With binary-encounter-Bethe (BEB) theory on Hartree-Fock orbitals with an ωB97M-V threshold, we obtain for gaseous NEtMe2 (name: ethyldimethylamine) (remark: not checked against measurements) an electron-impact total ionization cross section (TICS) at 70 eV of 13.3 Å², an electron-impact total ionization cross section (TICS) at 100 eV of 13.0 Å², an electron-impact total ionization cross section (TICS) at 200 eV of 10.4 Å², an electron-impact total ionization cross section (TICS) at 500 eV of 6.10 Å² and an electron-impact total ionization cross section (TICS) at 1000 eV of 3.70 Å². Calculations on gaseous PGMEA (name: 1-methoxy-2-propyl acetate) with binary-encounter-Bethe (BEB) theory on Hartree-Fock orbitals with an ωB97M-V threshold (remark: not checked against measurements) yield an electron-impact total ionization cross section (TICS) at 70 eV of 17.9 Å², an electron-impact total ionization cross section (TICS) at 100 eV of 18.1 Å², an electron-impact total ionization cross section (TICS) at 200 eV of 15.0 Å², an electron-impact total ionization cross section (TICS) at 500 eV of 9.12 Å² and an electron-impact total ionization cross section (TICS) at 1000 eV of 5.61 Å².